At the the study of adsorption in the RPA (on RPBE's orbitals and r²SCAN's structures) level, the (110) surface of Al2BiSb [I-42d] (sites: 1) shows an adsorption energy of S in the RPA of -0.62 eV.

According to RPA, on RPBE's structures, the (001) surface of HfTiCu [P4/nmm] (sites: 1) has an adsorption energy of S in the RPA of -4.32 eV.

According to RPA, on RPBE's structures, HfNbC2(10-14) surface [R-3m] (sites: 1) has an adsorption energy of S in the RPA of -1.13 eV.

At the RPA, on RPBE's structures level, Ti2Si(101) surface [I4/mcm] (sites: 1) shows an adsorption energy of S in the RPA of -3.40 eV.

At the RPA, on RPBE's structures level, Fe2Ir(010) surface [Cmcm] (sites: 1) shows an adsorption energy of S in the RPA of -1.62 eV.

According to RPA, on RPBE's structures, Cu3InBi2(110) surface [Cmcm] (sites: 1) (remark: relaxed again to a volume 9% larger than its try's) has an adsorption energy of S in the RPA of -0.71 eV.

According to RPA, on RPBE's structures, the (001) surface of YGa6 [P4/nbm] (sites: 1) has an adsorption energy of S in the RPA of -1.37 eV.